{"formula": "MoRh2Co", "sg": "I4/mmm", "case": "neutral Rh vacancy, 32-atom cell, from the pure elements", "xc": "BEEF-vdW", "remark": "doubtful: it includes the strain energy of another functional's geometry", "E_form [eV]": 2.53}
{"formula": "Y2AuZn5", "sg": "P21/m, #11", "case": "neutral Y antisite on the Au site, 32 atoms/cell", "xc": "HSE06", "density of states N(E) averaged over approximately EF ± 0.4 eV [states/eV per atom]": 0.456}
{"formula": "Cs3MnO3", "sg": "P1", "case": "neutral Cs vacancy (5-fold site), 28-atom cell", "xc": "M06-SX", "theoretical widest band gap in the vicinity of the Fermi level [eV]": 2.738, "theoretical ε(lowest unoccupied) − ε(highest occupied) [eV]": 2.738, "net spin magnetisation per cell [μ_B]": 1, "maximum atom-resolved spin moment [μ_B]": 3.696}
{"formula": "Sn2Ge7Si3", "sg": "Cm", "xc": "PBEsol", "Voigt–Reuss–Hill shear modulus [GPa]": 40.03, "Hill-averaged Young's modulus [GPa]": 99.81, "Hill-averaged Poisson ratio": 0.246, "empirically predicted hardness HV [GPa]": 6.045}
{"formula": "Sr2Zn3O5", "sg": "Immm, #71", "case": "neutral O-site vacancy (site 2 of 3), relative to the pure elements, supercell of 50 atoms", "xc": "SevenNet-l3i5 (machine-learned potential)", "E_form [eV]": 3.40}
{"formula": "Sr3Ga2O6", "sg": "I4/mmm", "xc": "r2SCAN", "cell volume per atom [Å³ per atom]": 13.7}
{"formula": "TiNi2", "sg": "P63/mmc, #194", "case": "(10-10) surface, d_slab = 12.2 Å", "xc": "r2SCAN+rVV10", "work function Φ [eV]": 4.25}
{"formula": "TaW2Mo", "sg": "Fm-3m, #225", "case": "(110) surface, d_slab = 9.0 Å", "xc": "HSE03+SOC", "theoretical E_gap [eV]": 0.00}
{"formula": "Zr2Mo3Si4", "sg": "P21/c", "xc": "r2SCAN+SOC", "density of states N(E) averaged over approximately EF ± 0.4 eV [states/eV per atom]": 0.547}
{"formula": "ZrNbSb", "sg": "Pnma, #62", "case": "neutral Zr-site vacancy, relative to the pure elements, supercell of 24 atoms", "xc": "r2SCAN+D3(BJ)-ATM+SOC", "remark": "doubtful: it includes the strain energy of another functional's geometry", "E_form [eV]": 2.51}
{"formula": "KFeAs", "sg": "P4/nmm, #129", "case": "(100) surface, d_slab = 9.6 Å", "xc": "SCAN+rVV10", "remark": "doubtful: it includes the strain energy of another functional's geometry", "surface energy σ [J m⁻²]": 0.37}
{"formula": "Pd4AlGaS6", "sg": "P1", "xc": "PBEsol", "reflectance (589 nm) [%]": 45.66, "589 nm refractive index": 2.676, "k (589 nm)": 2.487, "193 nm refractive index": 2.070, "k (193 nm)": 1.724}
{"formula": "La2Ru2Al", "sg": "C2/c, #15", "xc": "r2SCAN+SOC", "formation enthalpy [eV/atom]": -0.44}
{"formula": "Fe3Ni", "sg": "R-3m, #166", "case": "neutral Ni-site vacancy, in the nickel-rich limit, using a cell of 32 atoms", "xc": "MACE-MPA-0 (machine-learned potential)", "E_form [eV]": 1.78}
{"formula": "TaFe", "sg": "Pm-3m, #221", "case": "(110) surface, d_slab = 8.6 Å", "xc": "HSE06", "theoretical E_gap [eV]": 0.00}
{"formula": "Sr2PtI", "sg": "P21/m, #11", "case": "(001) surface, d_slab = 9.0 Å", "xc": "r2SCAN", "work function Φ [eV]": 2.96}
{"formula": "Sr4Ir2Cd3In", "sg": "Cm, #8", "xc": "HSE06", "theoretical E_gap [eV]": 0.00}
{"formula": "RhPt2Pd8", "sg": "C2/m", "xc": "PBEsol", "frequency of the lowest Γ-point optical mode (negative values denote imaginary frequencies) [cm-1]": 93.79}
{"formula": "Sc7TaAg4Zn4", "sg": "C2/m, #12", "case": "far configuration", "xc": "HSE06", "remark": "doubtful: it includes the strain energy of another functional's geometry", "pair association energy (negative favors association) [eV]": -0.021}
{"formula": "V5S8", "sg": "C2/m", "case": "Cl substituting for V (site 3 of 3), 1 in 10", "xc": "PBEsol", "substitutional energy [eV]": 4.89}
{"formula": "α-WB", "sg": "I41/amd, #141", "case": "(100) surface, d_slab = 7.8 Å", "xc": "optB88-vdW", "work function Φ [eV]": 4.92}
{"formula": "Cr2WMoN4", "sg": "P-6m2, #187", "case": "(11-20) surface, d_slab = 4.2 Å", "xc": "HSE06", "remark": "doubtful: it includes the strain energy of another functional's geometry", "surface energy σ [J m⁻²]": 3.00}
{"formula": "Cu5Sn", "sg": "Cmmm, #65", "case": "(100) surface, d_slab = 5.7 Å", "xc": "PBEsol", "work function Φ [eV]": 4.67}
{"formula": "Rh", "sg": "R-3m, #166", "case": "(0001) surface, d_slab = 6.5 Å", "xc": "HSE06", "density of states N(E) averaged over approximately EF ± 0.2 eV [states/eV per atom]": 0.808}